Computed values

| compound | space group | system | method | surface energy per unit area [J m-2] |
|---|---|---|---|---|
| CuO | P42/mmc | (101) surface, 7.7 Å film | SevenNet-l3i5 (machine-learned potential) | 0.59 |